According to RPBE, the (11-20) face of Ba5V5O14 (P-3m1, No. 164) (remark: on (11−20), C next to V, H to O and V) has a barrier to splitting gaseous CH4 in RPBE of 1.17 eV and a transition-state energy for splitting CH4 in RPBE of 1.17 eV.

At the r²SCAN level, ordered Ta1.5Nb0.5Co (Fmm2, No. 42) shows a formation energy of -0.16 eV per atom.